We ran LDA on substitutional Pb on the Sn site (Pb<sub>Sn</sub>) in fluorite-type PtSn<sub>2</sub> in Fm-3m (1 of 16 replaced) and found that its electronic density of states near the Fermi level (within about 0.4 eV) is 0.361 states/eV per atom. We ran LDA on substitutional Cu on the Zn site (Cu<sub>Zn</sub>) in tetragonal MoNb<sub>2</sub>Zn in P4/mmm (with 25% copper) and found that its electronic density of states near the Fermi level (within about 0.4 eV) is 0.617 states/eV per atom. We ran r²SCAN on Hf2ZrNi3PdAs4 in Cm and found that its CBM effective mass is 0.62 mₑ. When orthorhombic Ag<sub>3</sub>Ba<sub>2</sub>GaIn<sub>4</sub> in C222 is calculated with r²SCAN, the electronic density of states near the Fermi level (within about 0.4 eV) is 0.519 states/eV per atom. When a film, in (001) orientation, of BaMgS<sub>2</sub> (thickness: approx. 9 Å, indexing: ordered cell, substitution: Pb for outermost Ba) is calculated with TASK, the ionisation energy is 5.48 eV. When the (10-10) surface of La3Pt2CuIn3 in P-62m (13.3 Å film) is calculated with AM05, the electron work function is 2.22 eV. When B8 aluminum arsenide is calculated with MS2, the electronic density of states near the Fermi level (within about 0.4 eV) is 0.198 states/eV per atom. We ran rVV10 on substitutional Mo on the Nb site (Mo<sub>Nb</sub>) in monoclinic niobium oxytriiodide in C2 (1 of 6 replaced) (remark: doubtful: the result may have an error that comes from the set-up or the analysis) and found that its highest spin moment of any atom is 0.461 μB.